compound; symmetry; case; functional; outward displacement from the bulk position normal to the vicinal surface [Å]; mean bond strain with respect to the bulk crystal [%]; εd − EF (occupied states only) [eV]
AlNi; Pm-3m; step edge parallel to [001] between (110) terraces, unreconstructed, one layer high, from the vicinal (320) surface with terraces 10.1 Å wide, lowest-energy edge termination in PBEsol at midway chemical potentials, whose least coordinated atom is Al with 8 neighbours, with 0.5 more Al atoms per period than the crystal and its terraces would have, mean over the Ni atoms with 10 neighbours within 2.98 Å; PBEsol; -0.15; -2.0; -2.07